Calculated properties

We ran r2SCAN on IrNi [Pmmn] and found that its density of states within about 0.4 eV of the Fermi level is 1.369 states/eV per atom.

When the (110) face of Ba₄SrAu₅ [#123] (5.5 Å film) is calculated with PBEsol, the surface energy is 0.47 J/m².

We ran r2SCAN on Ag₂V₃S₆Se [#189] and found that its lattice constant a is 5.518 Å, its lattice constant c is 7.846 Å, its density is 5.136 g/cm³, its mean distance to the nearest neighbour is 2.373 Å and its shortest distance between two atoms is 2.336 Å.

We ran HSEsol on the (110) surface of CaLaCuTe3 [P21/m] (7.7 Å film) and found that its theoretical smallest direct gap is 1.942 eV.